Computed values

baddeleyite-type HfO₂, Ta_{Hf}–Ca_{Hf} pair, charge 0, spin 1/2, about C1 symmetry, nucleus: Hf with 7 O at 2.04 to 2.26 Å, 3.98 Å from the atom with the most spin by r²SCAN on HSE06 geometries (remark: this charge is never the stable one; the isotropic part lacks core polarization) => ¹⁷⁷Hf Fermi contact hyperfine interaction 5.04 MHz, ¹⁷⁷Hf anisotropic hyperfine parameter b (A∥ = a + 2b) 3.39 MHz